| crystal | case | theory | remark | result |
|---|---|---|---|---|
| α-cristobalite SiO2(101) slab bearing 4.9 single silanols (≡Si-OH) per square nanometer of surface | band of the bend of OH bonded to Si (the higher in wavenumber of 2 such; one mode per cell) at the reacting site after the step O-HfBr3* + NH3 → O-HfBr2(NH2)* + HBr (earlier: HfBr4 binds at O-H and loses Br as HBr), computational cell 1.6 nm² in area | rev-vdW-DF2 | not checked against measurements; the product may have lower forms | infrared intensity per cell for polarization perpendicular to the surface 15 km/mol |
| otherwise H-covered Si(110) | band of the bend of SiH bonded to Ge (mixed with the bend of SiH bonded to three Si; one mode per cell) at the reacting site after the step SiH3* → SiH* + H2(g) (at two bonded surface atoms (Ge-SiH3 and Ge-H)), 1.3 nm² cell | DFT-PBEsol | not checked against measurements; the product may have lower forms | infrared intensity per cell for polarization perpendicular to the surface 0.8 km/mol |
| bare β-Si3N4(0001) | band of the umbrella of CH3 bonded to Si (2 modes per cell) at the reacting site after the step SiMe3(NMe2) → SiMe3* + NMe2*, 1.5 nm² cell | DFT-PBEsol | not checked against measurements; the product may have lower forms; rough, from few k-points | infrared intensity per cell, sum of the two in-plane polarizations 25 km/mol |